Q: What does r2SCAN+rVV10 give for a substrate-free ZrO2 film with a thickness of 6 cation layers, cut parallel to the (111) plane of the polar Pca21 crystal (c as the polar axis, unpassivated) (remark: the same calculation in HSE06 missed its lab check; the k-mesh can miss a band edge)?
A: The IP (bulk VBM, P⁺ surface) is 6.52 eV and the ionisation potential from the bulk valence band maximum at the negatively polarised face is 8.35 eV.

Q: What does one-shot HSE06 on r2SCAN+rVV10 orbitals and geometries give for an unsupported 6-cation-layer HfO2 (001) slab cleaved from the monoclinic P21/c phase (2×1 cell, bare, doped with 2 Y for Hf and 1 O vacancy per 53 Å² cell, dopants in the middle layers) (remark: not checked against measurements; the doped film is only metastable; the k-mesh can miss a band edge)?
A: The E_vac − E_VBM at the surface with the higher E_vac is 8.18 eV, the E_vac − E_VBM at the surface with the lower E_vac is 8.03 eV, the electron affinity referenced to the higher of the slab's two vacuum levels is 3.13 eV, the electron affinity relative to the lower of the film's two vacuum levels is 2.98 eV and the theoretical bandgap energy (counting any surface states) is 5.05 eV.

Task: estimate the one-shot HSE06 on r2SCAN+rVV10 orbitals and geometries result for a freestanding (100)-oriented film of rocksalt MgO (Fm-3m, 8 cation layers thick) (2×2 cell, with 2 × (O replaced by 2 F) on each face per 35 Å² cell) (remark: not checked against measurements; the k-mesh can miss a band edge).
Answer: ionisation energy I (mean of top and bottom faces) 7.35 eV, EA (average of both surfaces) 2.23 eV and theoretical bandgap energy (counting any surface states) 5.12 eV

Q: What does r2SCAN+rVV10 give for an unsupported 5-cation-layer Hf0.5Zr0.5O2 (-111) slab cleaved from the monoclinic P21/c phase (Hf/Zr alternating plane by plane, lateral cell relaxed, areas of the unrelaxed cut, unpassivated) (remark: the same calculation in HSE06 missed its lab check; the k-mesh can miss a band edge)?
A: The ionization energy (IE) from the bulk VBM to the mean vacuum level of the two faces is 7.21 eV.